Computed values

| Compound | Space group | System | Theory | Remark | Result | expt. |
|---|---|---|---|---|---|---|
| moganite (SiO2) | C2/c | (001) surface, 13.7 Å film | HSE06@PBE | - | CBM depth below vacuum 4.12 eV | SiO2 (amorphous): electron affinity = 0.9 eV (298 K) |
| NiMoP2 | P63/mmc | neutral Mo-on-P antisite, 32-atom cell, from the pure elements | PBEsol | - | formation energy 4.09 eV | - |
| trigonal Se | - | H_i^{0}, simulation box of 27 atoms | r2SCAN+D3(BJ) | doubtful | cell spin magnetic moment 0.333 Bohr magnetons; maximum site-projected spin moment 0.094 Bohr magnetons | - |
| AgCl6K2Sb | Fm-3m | - | PBE | - | largest normal-mode wavenumber at the simulation cell's Brillouin-zone center 266.9 cm⁻¹ | - |
| barium strontium calcium fluoride (BaSrCa4F12) | C2/m | - | PBE+D3(BJ) | - | effective mass of electrons 0.54 mₑ | - |
| cadmium scandium selenide (CdSc2Se4) | P-42m | - | PBE | - | atomic volume 30.5 A^3/atom | - |
| fcc Ag | - | (110) slab, 4.4 Å slab | PBE | - | average distance from each atom to its closest neighbor 2.857 Å; film thickness (nucleus to nucleus) 2.831 Å; smallest interatomic separation 2.831 Å | - |
| Ge2SiSn | I-42d | V_Si^{0}, biaxial ε_∥ = -3% on (001), 32 atoms/cell | revPBE+D3(BJ) | - | calculated energy gap between occupied and unoccupied states 0.000 eV | - |
| zinc copper oxide (ZnCu2O3) | Pmmn | - | PBE | - | D_calc 6.175 g/cm^3; average distance from each atom to its closest neighbor 1.958 Å; lattice parameter a 3.958 Å; lattice parameter b 9.648 Å; cell parameter along the c axis 3.387 Å; average nearest-neighbor distance around Zn (CN = 6) 2.217 Å | - |
| AlAs2Ga2Sb | P3m1 | Te_As (next to 3 Al and 1 Ga), site fraction 1/8 | r2SCAN | - | calculated energy gap between occupied and unoccupied states 0.000 eV | - |
| AgCuS | Cmcm | (010) surface, 10.1 Å film | LDA | - | ionization potential (IP) 5.02 eV | - |
| silver zinc silicide (Ag6ZnSi) | Pmm2 | In_Zn, site fraction 1/4 | PBE | - | DOS within ~0.4 eV of E_F 0.286 states/eV per atom | - |